Computed values

Calculations on rhombohedral AuLuH2F2 (R3m, No. 160) with PET-MAD-S 1.6+D3(BJ) (machine-learned potential) yield a volume of 14.5 Å³ per atom.
Calculations on RuCo3Si8 (R-3m) (+2.4% biaxial strain in the (0001) plane) with PBEsol yield a volume of 13.4 Å³ per atom.
Calculations on orthorhombic ordered Ge0.25Si0.75 (Pmn21, No. 31) (+0.75% biaxial strain in the (001) plane) with GFN1-xTB (tight binding) yield a lowest optical phonon at the zone centre (negative if imaginary) of 83.36 cm⁻¹.
With r²SCAN, we obtain for monoclinic VNi2ScO6 (P21/m, No. 11) a magnetic moment of 0.40 μB per atom.
Calculations on TiVC2 (Imma) with PBEsol yield a density of states within about 0.4 eV of the Fermi level of 0.421 states/eV per atom.
With r2SCAN+rVV10, we obtain for FePSe3 (R-3) (at 3 GPa) (remark: doubtful) a density of states within about 0.2 eV of the Fermi level of 0.341 states/eV per atom.
Calculations on hexagonal Ag5Sr (P6/mmm, No. 191) with PBEsol yield a formation energy of -0.18 eV per atom.
Calculations on cubic GeC7 (P-43m, No. 215) (+1% biaxial strain in the (001) plane) with r²SCAN yield a hole mass (harmonic mean over directions) of 0.325 m_e, an energy relative to the unstrained cell of 3.507 meV/atom and a mean in-plane stress, positive in tension of 7.743 GPa.
Calculations on rhombohedral Ge2Si3C3Sn2 (R3m, No. 160) (+2.4% biaxial strain in the (0001) plane) with PBE yield a strain normal to the (0001) plane of -0.702 %.
Calculations on tetragonal TlCu2Te2 (I4/mmm, No. 139) (+1% biaxial strain in the (001) plane) with PBE yield a density of states within about 0.2 eV of the Fermi level of 0.363 states/eV per atom, an energy relative to the unstrained cell of 0.778 meV/atom and a mean in-plane stress, positive in tension of 0.524 GPa.
Calculations on cubic CoHfBe2 (Fm-3m, No. 225) with MACE-MPA-0 (machine-learned potential) yield a volume of 12.0 Å³ per atom.
With PBEsol, we obtain for SnSi4C (P3m1) (-1.6% biaxial strain in the (0001) plane) a calculated band gap of 0.00 eV.
Calculations on tetragonal Ti2CN (P4/mmm, No. 123) with PBE yield a volume of 9.8 Å³ per atom.
Calculations on monoclinic SnMgO2 (Pm, No. 6) with PBE yield a density of 4.510 g/cm³, a mean distance to the nearest neighbour of 2.035 Å, a lattice constant a of 7.025 Å, a lattice constant b of 3.336 Å, a lattice constant c of 11.01 Å and a β of the conventional cell of 92.15 °.
Calculations on cubic ThO2 (Fm-3m, No. 225) (+3.6% shear strain between [001] and [110]) with PET-MAD-S 1.6 (machine-learned potential) yield an energy relative to the unstrained cell of 3.424 meV/atom and a shear stress of 2.005 GPa.
With PBE, we obtain for tetragonal SnTi2PbO6 (P4/mmm, No. 123) (at 6 GPa) a change in volume of -3.177 %.